DFT results

Compound, Symmetry, Method, Plasma frequency [eV], Rms Fermi velocity [×10⁵ m/s], Resistivity times mean free path [×10⁻¹⁶ Ω m²], Lowest plasma frequency [eV], Highest plasma frequency [eV], Resistivity times mean free path along best axis [×10⁻¹⁶ Ω m²]
Cr3AsN, I4/mcm, r²SCAN, 3.76, 3.53, 13.1, 3.60, 4.07, 12.8
calcium hafnium titanium arsenide (Ca3Hf2TiAs6), C2/m, r²SCAN, 2.22, 5.48, 56.3, 1.87, 2.39, 48.9
Y2Au, Pnma, r²SCAN, 2.36, 2.56, 25.4, 2.09, 2.50, 22.1
scandium chromium phosphide (ScCrP), P-62m, r²SCAN, 1.80, 1.92, 32.4, 0.95, 2.81, 14.4